1. MnCaSi2O6 (R-3, No. 148): r²SCAN electron effective mass m* 0.42 m₀
2. FeCrV4Nb6 (C2/m, No. 12): LDA (remark: doubtful: it includes the strain energy of another functional's geometry) Nb3V2Cr–Nb3V2Fe mixing energy (Cmmm endmembers as reference) -2.479 meV/atom
3. CoSiN2 (P6_3/mmc, No. 194): HSE formation energy from the elements 0.35 eV per atom
4. LiPdIn2 (Fm-3m): LDA mean atomic volume 16.6 Å³/atom
5. Fe2CoGe (P4/mmm), +1% biaxial strain in the (100) plane, other dimensions held: GGA-PBEsol N(E) within ~0.2 eV of E_F 0.864 states/eV per atom, mean Fermi speed 1.909 10⁵ m/s, spin polarization P close to the Fermi level -62.49 %, maximum local spin moment 2.304 μB, E_strained − E_unstrained 2.940 meV/atom, average in-plane stress (tensile positive) 4.105 GPa
6. SnCaK4Se2Te2 (Pm, No. 6): r²SCAN lowest Γ-point phonon frequency excluding acoustic modes (imaginary reported as negative) 28.25 cm-1, average electronic part of the relative permittivity 4.159, mean long-wavelength refractive index 2.039
7. SnSrS2 (R-3m, No. 166), keeping the SrPbS2 lattice: HSE calculated band-gap energy 1.95 eV
8. Cu3Ni3Sn2 (Fmmm), +3% biaxial strain in the (100) plane: HSE (remark: doubtful) E_strained − E_unstrained 1.434 meV/atom
9. InGa5NPBi4 (Pmm2, No. 25), keeping the InGa5NPSb4 lattice: SG4 N(E) within ~0.4 eV of E_F 0.129 states/eV per atom
10. InYFr2I6 (Fm-3m, No. 225): r²SCAN+D3(BJ)-ATM formation energy from the elements -1.68 eV per atom
11. AlPtMoTi (Pmmm, No. 47): GGA-PBEsol lowest Γ-point phonon frequency excluding acoustic modes (imaginary reported as negative) 111.1 cm-1, e-ph coupling constant 0.796, electronic MFP λ_e (T = 300 K) 2.697 nm
12. Ta2AsP (Pmc2_1, No. 26): r²SCAN formation energy from the elements -0.72 eV per atom
13. AlGaO2 (R-3m, No. 166), uniaxial strain ∥ [1-100]: -1.2%: PET-MAD-S 1.6 (machine-learned potential) (remark: without LO-TO splitting) maximum zone-center phonon frequency (no LO-TO splitting) 784 cm-1
14. InGa4N5 (Imm2): GGA-PBEsol (remark: doubtful) static k value 11.5
15. NaNiCl3 (R-3): HISS lowest Γ-point phonon frequency excluding acoustic modes (imaginary reported as negative) 105.6 cm-1
16. LiRbI2O6 (Pm, No. 6): r²SCAN+rVV10 mean atomic volume 18.5 Å³/atom
17. VZrTa2N4 (P4mm, No. 99): GGA-PBEsol (remark: not the ground state; doubtful; without LO-TO splitting) maximum zone-center phonon frequency (no LO-TO splitting) 682 cm-1
18. Au4BaSb (F-43m, No. 216): optB88-vdW N(E) within ~0.2 eV of E_F 0.348 states/eV per atom
19. AlZnNb4C2 (P-6m2, No. 187): N12 calculated band-gap energy 0.00 eV
20. C2GeSi9 (P3m1, No. 156): PET-MAD-S 1.6 (machine-learned potential) elastic stiffness c44 57.47 GPa, ν_VRH 0.240, Vickers hardness (empirical model) 9.734 GPa, longitudinal wave velocity of the polycrystalline aggregate 8.136 km s⁻¹, polycrystalline shear wave velocity 4.759 km s⁻¹, Debye temperature from elastic constants 611.2 K
21. RbK3S2 (P-4m2), on the lattice of CsK3S2: HSE lowest Γ-point phonon frequency excluding acoustic modes (imaginary reported as negative) 54.70 cm-1
22. Sc3Sb2Se (Immm): PET-OMAD-S (machine-learned potential) (remark: without LO-TO splitting) maximum zone-center phonon frequency (no LO-TO splitting) 250 cm-1
23. HgCdZn2S3Se (Pm, No. 6): vdW-DF3-opt2 hole effective mass (harmonic mean over directions) 0.161 m₀, Cd3HgS3Se–Zn3HgS3Se mixing energy (Pm endmembers as reference) -5.832 meV/atom
24. rock-salt ZrN (Fm-3m), +2.4% uniaxial strain along [001], other dimensions held: LDA N(E) within ~0.2 eV of E_F 0.324 states/eV per atom, mean Fermi speed 10.30 10⁵ m/s, E_strained − E_unstrained 11.78 meV/atom, applied uniaxial stress (σ > 0 for tension) 12.90 GPa